cubic Cs2F6GaRb [Fm-3m, no. 225] by PBEsol -> average volume per atom 19.0 Å^3/atom
orthorhombic As2B3In2Sb3 [Imm2, no. 44] by HSE06 -> formation energy per atom 0.28 eV atom⁻¹
monoclinic Nb2Ta [C2/m, no. 12], +0.5% uniaxial strain along [100] by MS1 -> average volume per atom 17.7 Å^3/atom
tetragonal GaRhZr4 [I422, no. 97] by r²SCAN -> average DOS within approximately ±0.2 eV of the Fermi level 0.790 states/eV per atom, Drude plasma energy ħω_p averaged over directions 3.123 eV, ħω_p,ab 2.289 eV, free-carrier plasma energy in the c direction 4.333 eV, direction-averaged resistivity scaling figure of merit (ρ0λ) 17.70 10⁻¹⁶ Ω m², in-plane ρλ product 30.17 10⁻¹⁶ Ω m²
cubic LiRuSiTa [F-43m, no. 216] by PET-OMat-S (machine-learned potential) -> average volume per atom 13.8 Å^3/atom
alpha′-Ag3In [Pm-3m, no. 221], +1.12% shear strain between [001] and [110] by r²SCAN -> average DOS within approximately ±0.2 eV of the Fermi level 0.290 states/eV per atom, Fermi-surface average of vF 12.68 10⁵ m/s, total energy per atom referenced to zero strain -0.034 meV per atom, shear stress 0.111 GPa
orthorhombic AsGa3PSb [C2221, no. 20] by PBE0+SOC -> computed band gap 1.81 eV
trigonal ordered Sn0.125Ge0.75Si0.125 [P3m1, no. 156], at 1 GPa by GFN1-xTB (tight binding) (remark: without LO-TO splitting) -> highest phonon wavenumber at q = 0 (without LO–TO splitting) 319 cm⁻¹
CoNiP [P4/nmm] by HSE03 -> computed band gap 0.00 eV
rhombohedral cadmium cyanamide [R-3m, no. 166], +1.2% shear strain between [11-20] and [1-100] by r²SCAN+D3(BJ) (remark: without LO-TO splitting) -> highest phonon wavenumber at q = 0 (without LO–TO splitting) 2053 cm⁻¹
Ru3Ga [Fm-3m] by r²SCAN+rVV10 -> net magnetization 0.65 Bohr magnetons per atom
triclinic Bi2Cs2O5 [P1, no. 1] by r²SCAN (remark: doubtful: this method may have relaxed the cell to another structure than the given one) -> effective mass of electrons 2.08 m₀